Calculated properties

atomic I adsorbed on Si-terminated tetragonal MoSi2(112) precovered with 4.0 N(CH3)2 per nm², 1.24 nm² cell
functional: rev-vdW-DF2
minimum bond length from adsorbed-species iodine to surface silicon: 2.61 Å